- C3H5N3O8 (Cmc21), at 4 GPa: HISS (remark: doubtful) hole effective mass (harmonic mean over directions) 3.979 mₑ
- ordered Sn1.5Si1.5N4 (C2), +1% uniaxial strain along [001]: evGW0@r²SCAN calculated band gap 2.96 eV